DFT results

We ran r2SCAN+rVV10 on tetragonal Ba2Ca2P2O (I4/mmm) and found that its G-modulus is 36 GPa and its tensile modulus is 88 GPa.
We ran r2SCAN on hexagonal Nb5Ge3C (P63/mcm) and found that its G-modulus is 112 GPa and its tensile modulus is 283 GPa.
We ran r2SCAN on Y2B4C (Pbam) and found that its G-modulus is 128 GPa and its tensile modulus is 305 GPa.
We ran r2SCAN on tetragonal ZnSb2O6 (P42/mnm) and found that its G-modulus is 96 GPa and its tensile modulus is 249 GPa.
We ran r2SCAN on Ti2MnCo5B2 (P4/mbm) and found that its G-modulus is 137 GPa and its tensile modulus is 338 GPa.
We ran r2SCAN on orthorhombic LiFe6Ga6 (Immm) and found that its G-modulus is 72 GPa and its tensile modulus is 180 GPa.
When black P is calculated with r2SCAN+rVV10, the G-modulus is 22 GPa and the tensile modulus is 55 GPa. As measured, it has a Young's modulus of 46 GPa (black phosphorus, suspended few-layer flakes 4-30 nm thick, in high vacuum, AFM nanoindentation). As measured, P (white, I-43m) has a shear modulus of 1.77 GPa.
We ran r2SCAN on orthorhombic La(CN2)F (Cmcm) and found that its G-modulus is 41 GPa and its tensile modulus is 110 GPa.
When tetragonal Cu4Si (I4/m) is calculated with r2SCAN, the G-modulus is 59 GPa and the tensile modulus is 157 GPa.
We ran r2SCAN on orthorhombic SrNiIr (Imma) and found that its G-modulus is 47 GPa and its tensile modulus is 125 GPa.
We ran r2SCAN on cubic Cu3Ge (Pm-3m) and found that its G-modulus is 51 GPa and its tensile modulus is 136 GPa.
When cubic RuRh7 (Fm-3m) is calculated with r2SCAN, the G-modulus is 170 GPa and the tensile modulus is 426 GPa.
When cubic CaYRh4 (F-43m) is calculated with r2SCAN, the G-modulus is 62 GPa and the tensile modulus is 163 GPa.
When hexagonal HfN (P63/mmc) is calculated with r2SCAN, the G-modulus is 190 GPa and the tensile modulus is 464 GPa. Experimentally, HfN (cubic, Fm-3m) has a shear modulus of 202 GPa. Experimentally, HfN (fcc, Fm-3m) has a Young's modulus of 530 GPa.
When Ho2Th (R-3m) is calculated with r2SCAN+rVV10, the G-modulus is 36 GPa and the tensile modulus is 87 GPa.
We ran PBEsol on orthorhombic SrRh2Ga2 (Fddd) and found that its G-modulus is 33 GPa and its tensile modulus is 89 GPa.